DFT results

| compound | space group | functional | density [g/cm3] | formation energy with respect to competing phases [meV per atom] | Fermi-level density of states [per eV per atom] |
|---|---|---|---|---|---|
| HoZn$_{2}$ | Imma | r²SCAN | 8.49 | -49 | 0.51 |